Computed values

clean (111) surface of copper, reaction [C5HF6O2]* + HfCl4 → Cl* + [C5HF6O2]HfCl3* at a full inhibitor layer of hexafluoroacetylacetone (enol) (bound by Hhfac → C5HO2F6* + ½ H2; 2.7 per nm²), supercell area 1.48 nm², p_gas = 10 Pa by transition-state theory on rev-vdW-DF2//r2SCAN+rVV10 (remark: not checked against measurements; a higher saddle may lie on the way; a product has no bond to the surface, and might desorb; from a constrained structure, not a true saddle; the top may be a constrained point on the way into the layer; with estimated vibrations) => decadic logarithm of the reverse reaction rate constant, k in s⁻¹, at 250 °C -4.8
bare TiN(100) slab, reaction [C4H9S]* + LaCp3 → C5H5* + [C4H9S]La(C5H5)2 (LaCp3 = tris(cyclopentadienyl)lanthanum) at a full inhibitor layer of butanethiol (bound by BuSH → C4H9S* + ½ H2; 5.6 per nm²), less one molecule per cell,, supercell area 1.78 nm², p_gas = 10 Pa by transition-state theory on optB88-vdW//r2SCAN+rVV10 (remark: not checked against measurements; from a constrained structure, not a true saddle; in the adsorbed product the ligand only bridges to the surface; other bonds change too; the reference layer relaxed to a lower form; the top may be a constrained point on the way into the layer; with estimated vibrations) => decadic logarithm of the reverse reaction rate constant, k in s⁻¹, at 250 °C 10.1
amorphous HfO2 with 6.7 OH per nm², reaction Hf(NEtMe)4 → HfC12H32N4(H)* (in which the surface's O-H bond parts, with what it took from the surface in brackets; Hf(NEtMe)4 = tetrakis(ethylmethylamido)hafnium) at a full inhibitor layer of trimethoxy(propyl)silane (bound by Si(nPr)(OMe)3 + H* → SiC5H13O2* + CH4O; 2.5 per nm²), less one molecule per cell,, 1.19 nm² cell, gas at 10 Pa by transition-state theory on ωB97M-V//r2SCAN+rVV10 (remark: not checked against measurements; one patch of a glass that a learned potential made; with estimated vibrations) => decadic logarithm of the reverse reaction rate constant, k in s⁻¹, at 250 °C 11.1
clean (110) surface of tungsten, reaction [C8H17S]* + MoCl5 → Cl* + [C8H17S]MoCl4 at a full inhibitor layer of 1-octanethiol (bound by OctSH → C8H17S* + ½ H2; 6.1 per nm²), supercell area 1.48 nm², p_gas = 10 Pa by transition-state theory on optB88-vdW//r2SCAN+rVV10 (remark: not checked against measurements; a higher saddle may lie on the way; from a constrained structure, not a true saddle; other bonds change too; the top may be a constrained point on the way into the layer; with estimated vibrations) => decadic logarithm of the reverse reaction rate constant, k in s⁻¹, at 400 °C 5.2
clean (110) surface of molybdenum, reaction CH3S* → CH3* + S* at a full inhibitor layer of methanethiol (bound by MeSH → CH3S* + ½ H2; 7.8 per nm²), slab cell with a surface area of 1.54 nm² by transition-state theory on optB88-vdW//r2SCAN+rVV10 (remark: r2SCAN+rVV10 missed its lab check on layers' densities and losses; the products may lie far above their lowest places; with estimated vibrations) => decadic logarithm of the reverse reaction rate constant, k in s⁻¹, at 250 °C 4.8